Calculated properties

[DFT (r2SCAN)] tetragonal Al3Ru2 in #139, Au diffusion via vacancies, starting from Au on Al's site and a vacancy of Al, whose lowest pair has Au moved to Ru's site (remark: not checked against measurements; the host rearranges differently round the pair and the lone vacancy): impurity–vacancy binding energy (positive if attractive) = 0.47 eV
[rev-vdW-DF2] a parallel bilayer of WSi2N4 in AbBcBbA AbBcBbA stacking, at -4% biaxial strain, sites lettered from the bottom, anions in capitals (remark: not checked against measurements): ΔE w.r.t. AbBcBbA BcCaCcB stacking = 44.91 meV per unit cell, interlayer distance between facing atomic planes = 3.388 angstrom
[hybrid DFT (HSE06)] ordered Hf0.5Zr0.5O2 in #7, point defect Ta_Hf, net spin 0 μB at charge -3 and 1 μB at charge -4 (remark: the host also self-traps holes; such values missed their lab check): luminescence band width at 0 K for capture of a hole by the defect with charge -4 = 0.40 eV
[optB86b-vdW on r²SCAN geometries] hexagonal hafnium diboride in #191, Y diffusion via vacancies, on Hf's site, paired with a vacancy of Hf, rich limits set by the pure elements or spontaneous vacancies, ignoring other compounds (remark: the same calculation in r2SCAN missed its lab check; may not be converged with the cell's size; diffusion in real samples may be far faster): Hf-rich activation energy for diffusion via equilibrium vacancies = 11.34 eV, B-rich activation energy for diffusion via equilibrium vacancies = 8.21 eV
[r²SCAN molecular dynamics] rearranged form of bare β-Si3N4(0001), one impact of a neutral 50 eV Ar atom, incident along the normal, on a line that passes 1.78 Å from N 0.8 Å below the top and 0.46 Å from Si 1.9 Å below the top, slab at 0 K (remark: not checked against measurements; one trajectory, not a mean): no. of slab bonds still broken at the end = 0.00
[r²SCAN+rVV10] (101)-oriented alpha-cristobalite SiO2 with 4.9 Q3 Si-OH surface sites per nm², loss peak (mostly the antisymmetric C-H stretch of CH3 bonded to C) in the infrared difference spectrum (after less before, reacting groups only, field normal to the surface, 20 cm-1 line width) of the step O-Hf(NEtMe)(OH)2* + H2O → O-Hf(OH)3* + HNEtMe (earlier: Hf(NEtMe)4 binds at O-H and loses NEtMe as HNEtMe, then H2O replaces the grafted group's NEtMe with OH, releasing HNEtMe (twice)), 1.6 nm² cell (remark: not checked against measurements; the product may have lower forms): IR band strength lost per cell, taken as that of one line with the same peak amplitude = 29 km/mol
[HSE06//r²SCAN+rVV10] initially bare Si(100), with buckled dimers (p(2×2)), after adsorbing 13.5 F per nm², 1.18 nm² cell (remark: a rebuilt layer, which a real surface needn't reach; r2SCAN+rVV10 missed its lab check on level shifts): valence-band maximum (VBM) of the upper half-slab on the absolute vacuum scale = -7.01 eV, LUMO level of the upper half of the slab relative to vacuum = -5.04 eV
[BEEF-vdW on rev-vdW-DF2 geometries] bare Co(0001), ordered monolayer of the alcohol C18H38O (R-OH → RO* + ½ H2, R = octadecyl), 5.44 molecules per nm², 2 per cell (remark: this kind of calculation missed its lab check; such changes were mostly too negative): overlayer-induced change in work function ΔW = -1.86 eV
[r²SCAN on r²SCAN+rVV10 geometries] hydroxylated α-Al2O3(0001) (15.3 bridging OH/nm²), surface O atom (bonded to H and 2 Al, and to W of the adsorbate; donating 2 H bonds to O; level with the adsorbate-free surface's top heavy atom) beside the adsorbed product of the step O-H* + O-WF5* → (O)2WF4* + HF (earlier: WF6 binds at O-H and loses F as HF), coverage 0.73 per nm² (remark: the product may have lower forms): net Bader charge of the oxygen atom in the ground state = -1.45 e, Bader charge on core-ionised O, counting the hole's positive charge = -0.92 e
[rev-vdW-DF2//r²SCAN+rVV10] InN(0001)-(2×2):H with N adatoms, reaction NH2(g) + H* → NH3(g) (abstraction by a radical) at a surface N adatom, 1.30 nm² cell (remark: not checked against measurements; the surface has already gained unpaired spins): binding energy before reaction (negative if bound) = -1.31 eV
[r²SCAN on r²SCAN+rVV10 geometries] amorphous Nb2O5 network, reaction Nb-O + H2 → Nb-H + H-O of one molecule with one Nb-O bond, lowest found in a search over such bonds (remark: barely checked against measurements; a learned potential made the glass; probably about 0.2 eV too low, to judge by coupled cluster on molecules; the search is unsure in glasses with a metal; reducing the cations instead may be far more favourable; the attacked bond doesn't fully break): ΔE‡ (relative to the separated gas molecule and glass) = 0.77 eV
[HSE06 on r²SCAN geometries] hexagonal silicon carbide in #186, Si-site Mo impurity at the basal 90° Shockley partial dislocation with C core, 4H polytype, Burgers vector 1/3⟨1-100⟩, line along ⟨11-20⟩, glide plane (0001), core structure: glide set, with the double-period reconstruction, one defect per 12.3 Å of line (remark: the same calculation in r2SCAN missed its lab check in Si): binding energy to the dislocation in charge state 0 (positive = attractive) = 1.43 eV, binding energy to the dislocation in charge state +1 (positive = attractive) = 1.23 eV